First-principles data

Lu$_{6}$Ni$_{2}$Ga [Immm, orthorhombic] | DFT (r2SCAN) | electron occupation of the 4s subshell per gallium atom: 1.1 | occupied Ga 4s band centre relative to E$_{F}$: -6.44 eV | electron occupation of the 4p subshell per gallium atom: 2.6 | occupied Ga 4p band centre relative to E$_{F}$: -2.05 eV
HfZrSi$_{2}$O$_{8}$ [I$\bar{4}$m2, tetragonal] | DFT (r2SCAN) | electron occupation of the 5d subshell per hafnium atom: 1.6 | mean energy of the filled hafnium 5d states measured from the valence band edge: -3.48 eV | electron occupation of the 4d subshell per zirconium atom: 1.7 | mean energy of the filled zirconium 4d states measured from the valence band edge: -3.42 eV | electron occupation of the 3p subshell per silicon atom: 0.8 | mean energy of the filled silicon 3p states measured from the valence band edge: -4.16 eV
V$_{3}$P$_{6}$O$_{20}$ [C222$_{1}$, orthorhombic] | r2SCAN+U | electron occupation of the 3d subshell per vanadium atom: 3.0 | mean energy of the filled vanadium 3d states measured from the valence band edge: -3.02 eV | electron occupation of the 3p subshell per phosphorus atom: 1.0 | mean energy of the filled phosphorus 3p states measured from the valence band edge: -6.90 eV | electron occupation of the 2p subshell per oxygen atom: 4.9 | mean energy of the filled oxygen 2p states measured from the valence band edge: -4.64 eV
Y$_{3}$Mg$_{2}$Ni$_{2}$ [Cmmm, orthorhombic] | DFT (r2SCAN) | electron occupation of the 4d subshell per yttrium atom: 2.3 | occupied Y 4d band centre relative to E$_{F}$: -1.56 eV | electron occupation of the 3d subshell per nickel atom: 8.9 | occupied Ni 3d band centre relative to E$_{F}$: -1.86 eV